Al3Ta (tantalum trialuminide) (I4/mmm), Ta_i, D0₂₂ phase
functional: PBEsol + transition-state theory with r2SCAN vibrations
remark: the same calculation in r2SCAN missed its lab check on diffusion in compounds; its lowest form is Ta on Al's site plus Al interstitial
log10 of the defect's own diffusion coefficient in cm²/s at 300 °C (along c): -20.8

copper adatom on the aluminum/copper-terminated (100) face of CuAl (C2/m), ideal bulk cut, most stable termination, unit cell with β = 125°
functional: PBEsol + transition-state theory with r2SCAN vibrations
remark: the same calculation in r2SCAN missed its lab check on pure metals' adatoms; a lower form of the defect may exist; this ideal face wouldn't be stable in equilibrium
log10 of the defect's own diffusion coefficient in cm²/s at 300 °C (along [0-10]): -5.5
log10 of the surface mass-transport diffusivity δD in cm³/s at 100 °C (along [0-10], stoichiometric crystal): -25.2
log10 of the surface mass-transport diffusivity δD in cm³/s at 300 °C (along [0-10], stoichiometric crystal): -20.1
log10 of the surface mass-transport diffusivity δD in cm³/s at 400 °C (along [0-10], stoichiometric crystal): -18.7

Al adatom on Al/Cu-terminated D513 Cu2Al3(11-20), ideal bulk-truncated surface
functional: r2SCAN + transition-state theory with r2SCAN vibrations
remark: this method missed its lab check on pure metals' adatoms; this ideal face wouldn't be stable in equilibrium
log10 of the defect's own diffusion coefficient in cm²/s at 300 °C (across [001]): -12.8

Sc atom adsorbed on the mixed Sc–Si termination of CrB-type ScSi(001), ideal bulk-truncated surface
functional: r2SCAN + transition-state theory with r2SCAN vibrations
remark: this method missed its lab check on pure metals' adatoms; may include the magnetism of the slab's underside; uses lower magnetic states in which it wasn't relaxed
log10 of the defect's own diffusion coefficient in cm²/s at 300 °C (across [100]): -16.0
log10 of the surface mass-transport diffusivity δD in cm³/s at 100 °C (across [100], stoichiometric crystal): -52.5
log10 of the surface mass-transport diffusivity δD in cm³/s at 300 °C (across [100], stoichiometric crystal): -37.3
log10 of the surface mass-transport diffusivity δD in cm³/s at 400 °C (across [100], stoichiometric crystal): -33.1

Al2Ti (Cmmm), interstitial Ti, with the a axis shorter than b
functional: RPBE + transition-state theory with r2SCAN vibrations
remark: the same calculation in r2SCAN missed its lab check on diffusion in compounds; a lower path may exist
log10 of the defect's own diffusion coefficient in cm²/s at 300 °C (along a): -11.9

IrSi (iridium monosilicide) (Pnma), Si_i
functional: PBEsol + transition-state theory with r2SCAN vibrations
remark: the same calculation in r2SCAN missed its lab check on diffusion in compounds; the perfect crystal would probably distort at 0 K; the crystal distorts easily, so it may depend on the cell
log10 of the defect's own diffusion coefficient in cm²/s at 300 °C (along b): -7.2

adsorbed lithium atom on the Al/Li-terminated (111) facet of Al3Li in the cubic L1_2 phase, lowest-energy surface reconstruction found within the (1×1) cell
functional: r2SCAN + transition-state theory with r2SCAN vibrations
remark: this method missed its lab check on pure metals' adatoms; this form of the face wouldn't be stable in equilibrium
log10 of the defect's own diffusion coefficient in cm²/s at 300 °C (across [10-1]): -4.5

Al3Nb (niobium trialuminide) (I4/mmm), complex of one Al atom on an Nb site and one Nb vacancy, D0₂₂ phase
functional: PBEsol + transition-state theory with r2SCAN vibrations
remark: the same calculation in r2SCAN missed its lab check on diffusion in compounds
log10 of the defect's own diffusion coefficient in cm²/s at 300 °C (along c): -47.7

HfSi2 (Cmcm), Hf-Si divacancy
functional: RPBE + transition-state theory with r2SCAN vibrations
remark: the same calculation in r2SCAN missed its lab check on diffusion in compounds; a lower path may exist
log10 of the defect's own diffusion coefficient in cm²/s at 300 °C (along a): -20.8

Rh2Si (Pnma), Si_i
functional: RPBE + transition-state theory with r2SCAN vibrations
remark: the same calculation in r2SCAN missed its lab check on diffusion in compounds
log10 of the defect's own diffusion coefficient in cm²/s at 300 °C (along b): -6.5

Al3Ni (Pnma), complex of one Ni atom on an Al site and one Al vacancy
functional: PBEsol + transition-state theory with r2SCAN vibrations
remark: the same calculation in r2SCAN missed its lab check on diffusion in compounds; its lowest form is Ni vacancy plus 2 × Ni on Al's site; a lower path may exist
log10 of the defect's own diffusion coefficient in cm²/s at 300 °C (along b): -12.5

RuAl (ruthenium monoaluminide) (Pm-3m), complex of one Ru atom on an Al site and one Al vacancy
functional: r2SCAN + transition-state theory with r2SCAN vibrations
remark: this method missed its lab check on diffusion in compounds; its lowest form is Ru vacancy plus 2 × Ru on Al's site; uses lower magnetic states in which it wasn't relaxed
log10 of the defect's own diffusion coefficient in cm²/s at 300 °C: -26.5